α-quartz SiO$_{2}$ (P3$_{2}$21), (F$_{\mathrm{i}}$ + Zr$_{\mathrm{Si}}$) complex, charge -1, atom: F with 1 Zr at 2.01 Å and 3 O at 2.49 to 2.56 Å, part of the defect by PBEsol ΔSCF on r2SCAN geometries (remark: such values missed their lab check, which had only other elements) => F 1s BE shift referenced to the fluorine-on-oxygen defect with charge +1 -7.52 eV